Computed values

BaRhInSn2 (I4mm) was studied in r²SCAN, from the optical spectrum, where its plasma energy of the free electrons equals 4.08 eV.
Within r²SCAN, from the optical spectrum, CsBrF (P4/mmm) is found to have a plasma energy of the free electrons of 3.41 eV.
Within r²SCAN, from the optical spectrum, Ca2ZnGe3 (P63/mmc) is found to have a plasma energy of the free electrons of 1.56 eV.
Within r²SCAN, from the optical spectrum, Pd2ZnAl (Fm-3m) is found to have a plasma energy of the free electrons of 8.36 eV.
Within r²SCAN, from the optical spectrum, LiPd (P-6m2) (wavelength: 633, thickness: 10) is found to have a plasma energy of the free electrons of 6.31 eV.
BaGe3 (P63/mmc) was studied in r²SCAN, from the optical spectrum, where its plasma energy of the free electrons equals 5.64 eV.
Within r²SCAN, from the optical spectrum, LiSnSb (F-43m) (wavelength: 250, thickness: 10) is found to have a plasma energy of the free electrons of 2.91 eV.
VNiSb (F-43m) was studied in r²SCAN, from the optical spectrum, where its plasma energy of the free electrons equals 1.30 eV.
Within PBEsol, from the optical spectrum, LiBiSb2 (P-3m1) (wavelength: 350, thickness: 10) is found to have a plasma energy of the free electrons of 9.93 eV.
Within r²SCAN+rVV10, from the optical spectrum, Cd2NbS2 (R3m) is found to have a plasma energy of the free electrons of 5.02 eV.
Hf4CN3 (R-3m) (wavelength: 800, thickness: 10) was studied in PBEsol, from the optical spectrum, where its plasma energy of the free electrons equals 7.37 eV.
AgPd2Te3Se3 (R3) (wavelength: 633, thickness: 10) was studied in r²SCAN, from the optical spectrum, where its plasma energy of the free electrons equals 4.63 eV.